Simulation summary

Crystal  Symmetry  Functional  Energy below which phonons contribute half of the electrical resistivity at 77 K [meV]
HoB2  P6/mmm  r2SCAN  16